gas-phase dissociative electron attachment e⁻ + SnEt2 → SnEt⁻ + C2H5; ωB97M-V//ωB97X-D3(BJ) (remark: not checked against measurements); thermodynamic threshold (T = 0 K) 1.28 eV
the gas-phase dissociative electron attachment e⁻ + GaMe(iBu) → Ga(iBu) + CH3⁻; PBE0-D3(BJ)//ωB97X-D3(BJ) (remark: not checked against measurements); thermodynamic threshold (T = 0 K) 1.61 eV
the gas-phase ion-pair formation e⁻ + Mo(vinyl)F5 → Mo(vinyl)F4⁺ + F⁻ + e⁻; B2GP-PLYP-D3(BJ)//ωB97X-D3(BJ) (remark: not checked against measurements); thermodynamic threshold (T = 0 K) 8.76 eV
gas-phase dissociative ionization e⁻ + Zn(NEt2)2 → Zn(NEt2) + NEt2⁺ (rearranged) + 2 e⁻; B2GP-PLYP-D3(BJ)//ωB97X-D3(BJ) (remark: not checked against measurements); thermodynamic threshold (T = 0 K) 8.23 eV
GeF2Cl + H⁻ channel of DEA to gaseous GeHF2Cl; ωB97M-V//ωB97X-D3(BJ) (remark: not checked against measurements); thermodynamic threshold (T = 0 K) 2.70 eV
gas-phase dissociative electron attachment e⁻ + SiH(OEt)3 → Si(OEt)3 + H⁻; B2GP-PLYP-D3(BJ)//ωB97X-D3(BJ) (remark: not checked against measurements); thermodynamic threshold (T = 0 K) 3.54 eV
electron-impact ion-pair formation from gas-phase SI2 giving SI⁺ and I⁻; ωB97M-V//ωB97X-D3(BJ) (remark: not checked against measurements); thermodynamic threshold (T = 0 K) 7.66 eV
gas-phase dissociative ionization e⁻ + HiPr-amd → CH3CHNC(CH3)NHCH(CH3)2⁺ + CH3 + 2 e⁻, parent molecule: N,N'-diisopropylacetamidine; PBE0-D3(BJ)//ωB97X-D3(BJ); thermodynamic threshold (T = 0 K) 8.27 eV
electron-impact fragmentation of C2H5F gas into a rearranged CH2FCH2⁺ cation and the atomic anion H⁻, parent molecule: fluoroethane; r2SCAN-D4//ωB97X-D3(BJ) (remark: not checked against measurements); thermodynamic threshold (T = 0 K) 11.22 eV
gas-phase dissociative electron attachment e⁻ + tBuSH → StBu + H⁻, parent molecule: tert-butanethiol; B2GP-PLYP-D3(BJ)//ωB97X-D3(BJ) (remark: not checked against measurements); thermodynamic threshold (T = 0 K) 3.11 eV
gas-phase EI fragmentation pathway SiFCl2I + e⁻ → SiCl2I + F⁺ + 2e⁻; CCSD(T)//ωB97X-D3(BJ) (remark: not checked against measurements); thermodynamic threshold (T = 0 K) 23.82 eV
gas-phase EI fragmentation pathway MnI(CO)5 + e⁻ → Mn(CO)5 + I⁺ + 2e⁻; ωB97M-V//ωB97X-D3(BJ) (remark: not checked against measurements; includes a large, rough spin-orbit shift); thermodynamic threshold (T = 0 K) 12.70 eV
gas-phase ion-pair formation e⁻ + Si(OEt) → Si⁻ + OEt⁺ (rearranged) + e⁻; PBE0-D3(BJ)//ωB97X-D3(BJ) (remark: not checked against measurements); thermodynamic threshold (T = 0 K) 9.33 eV
gas-phase dissociative electron attachment e⁻ + Ti(tBu)Cl3 → Ti(tBu)Cl2 + Cl⁻; PBE0-D3(BJ)//ωB97X-D3(BJ) (remark: not checked against measurements); thermodynamic threshold (T = 0 K) 0.72 eV
gas-phase dissociative ionization e⁻ + Zr(MeCp)Me → Zr(MeCp) + CH3⁺ + 2 e⁻; ωB97M-V//ωB97X-D3(BJ) (remark: not checked against measurements; a ground state's spin is unsure); thermodynamic threshold (T = 0 K) 12.88 eV
gas-phase dissociative electron attachment e⁻ + GePhCl3 → GePhCl2 + Cl⁻; PBE0-D3(BJ)//ωB97X-D3(BJ) (remark: not checked against measurements); thermodynamic threshold (T = 0 K) 0.39 eV